First-principles data

Crystal & Space group & Method & Remark & Result \\
\hline
GeHfO$_{4}$ & C222$_{1}$, #20 & TASK & doubtful & hole conductivity effective mass (directional harmonic mean) 2.827 m_e \\
RbK2TlI4 & P2/m & PBEsol & doubtful: two programs disagree under PBEsol & hole conductivity effective mass (directional harmonic mean) 1.977 m_e \\
ZrNiCu$_{2}$O$_{4}$ & P2/m, #10 & PBEsol & - & hole conductivity effective mass (directional harmonic mean) 1.203 m_e; Hill-averaged shear modulus G$_{H}$ 39.65 GPa; Young's modulus (Voigt–Reuss–Hill average) 108.8 GPa; maximum spin magnetic moment on a single atom 1.497 μB; ν$_{H}$ 0.372; longitudinal wave speed c$_{L}$ in a polycrystal 5.734 km/s \\
SnBe$_{2}$SiP$_{4}$ & I$\bar{4}$, #82 & PBEsol & - & hole conductivity effective mass (directional harmonic mean) 0.258 m_e; Hill-averaged shear modulus G$_{H}$ 58.55 GPa; Young's modulus (Voigt–Reuss–Hill average) 143.5 GPa; C$_{11}$ 145.1 GPa; C$_{12}$ 58.25 GPa \\
SrCa2N2 & P-3m1 & AM05 & - & hole conductivity effective mass (directional harmonic mean) 1.437 m_e \\
In$_{2}$BAl$_{2}$Sb$_{5}$ & Imm2, #44 & r2SCAN & doubtful: the gap is so narrow that the bands may be inverted & hole conductivity effective mass (directional harmonic mean) 0.069 m_e \\
InTl$_{2}$Cs$_{3}$O$_{6}$ & C2/m, #12 & PBEsol & doubtful & hole conductivity effective mass (directional harmonic mean) 1.527 m_e \\
SnAg$_{2}$Se$_{2}$Te & Cmc2$_{1}$, #36 & mBJ & - & hole conductivity effective mass (directional harmonic mean) 0.277 m_e \\
PoTeCl$_{2}$ & C2/m, #12 & optPBE-vdW & - & hole conductivity effective mass (directional harmonic mean) 1.694 m_e; Hill-averaged shear modulus G$_{H}$ 6.82 GPa; Young's modulus (Voigt–Reuss–Hill average) 17.92 GPa; frequency of the highest optical mode at Γ in the computed cell 274.1 cm⁻¹; alloy formation enthalpy from the C2/m parent compounds PoCl and TeCl -2.011 meV atom⁻¹; ν$_{H}$ 0.314 \\
HgZn$_{3}$S$_{3}$Se & Pm, #6 & r2SCAN & - & hole conductivity effective mass (directional harmonic mean) 0.358 m_e; frequency of the highest optical mode at Γ in the computed cell 312.8 cm⁻¹ \\
Sc4S3O5 & Cm & PBEsol & doubtful & hole conductivity effective mass (directional harmonic mean) 0.892 m_e \\
InBi$_{2}$O$_{4}$F & C2/m, #12 & r2SCAN & - & hole conductivity effective mass (directional harmonic mean) 1.448 m_e \\
SrZrSO6 & P312 & PBEsol & doubtful & hole conductivity effective mass (directional harmonic mean) 3.408 m_e \\
CaS$_{2}$O$_{6}$ & R3, #146 & HSE06+D3(BJ) & doubtful & hole conductivity effective mass (directional harmonic mean) 2.359 m_e \\
V$_{2}$HfBaO$_{8}$ & P$\bar{3}$m1, #164 & PBEsol & doubtful & hole conductivity effective mass (directional harmonic mean) 2.217 m_e \\
B$_{2}$AlP$_{2}$As & I$\bar{4}$m2, #119 & r2SCAN & - & hole conductivity effective mass (directional harmonic mean) 0.288 m_e \\